Computed values

When Ti2TcH2 in I4/mmm, tetragonal is calculated with DFT-r2SCAN, the magnetic moment is 0.00 μB/atom.